compound, symmetry, case, method, result
Y2MgCu2, C2/c, -, r2SCAN, plasma frequency 3.26 eV; rms Fermi velocity 3.45 ×10⁵ m/s; resistivity times mean free path 17.2 ×10⁻¹⁶ Ω m²; lowest plasma frequency 2.89 eV; highest plasma frequency 3.79 eV; resistivity times mean free path along best axis 13.9 ×10⁻¹⁶ Ω m²
Ti4CSb2N, P-3m1, 121Sb Mössbauer spectrum, r2SCAN, isomer shift against InSb (Sb) 0.13 mm/s; quadrupole coupling (Sb) 10.31 mm/s; field gradient Vzz (Sb) -23.5 ×10²¹ V/m²; field gradient's asymmetry (Sb) 0.00
rhombohedral GaCo4Ge3, No. 146, -, r2SCAN, site moments (Ga) -0.03 μB
orthorhombic Ti3Ge, No. 59, -, r2SCAN, absorption of a small sphere in water (400 to 700 nm) 14 μm²/μm³; absorption of a small sphere in water (700 to 1350 nm) 4.5 μm²/μm³